Task: estimate the r²SCAN result for the (3 1 0) orthorhombic Au₆CdY₂ surface [Immm, No. 71].
Answer: work function 3.88 eV

Task: estimate the Meep, on r2SCAN with the gap of HSE06 result for PbSc2Te3Se [Pnma].
Answer: ER of the wire-grid polarizer (WGP) at 365 nm 41.9 dB and TM transmittance of the wire-grid polarizer at 365 nm 62 %

Q: What does r²SCAN give for Sc2Mg3Ni2Cu3Sb5 [Imm2]?
A: The crystal density is 6.21 g/cm3, the crystal binding energy relative to isolated atoms is 3.70 eV atom⁻¹ and the DOS(E_F) is 0.038 per eV per atom.

Task: estimate the r2SCAN+U result for triclinic Cu₂O₉Pb₈ [P1, No. 1].
Answer: calculated energy band gap 1.98 eV

Q: What does HSE06 give for monoclinic GeO₄Pt [P2/m, No. 10]?
A: The calculated energy band gap is 1.43 eV.

Q: What does the Bethe-Salpeter equation for an X-ray absorption spectrum (on r2SCAN's bands) give for (OF2)(SF6) [P-1]?
A: The O K-edge XANES first-peak cross section (BSE) is 10.33 Mb.

Q: What does phonons alone in r2SCAN, at 300 K give for B2 RuTi (spin-orbit: if heavy)?
A: The r2SCAN electron-phonon resistivity at 300 K, SOC-corrected where applicable is 5.27 μΩ cm and the electron MFP at 300 K (r²SCAN, incl. SOC correction if any) is 37.4 nm.

Task: estimate the r²SCAN result for Os2TaAl [Fm-3m].
Answer: calculated energy band gap 0.00 eV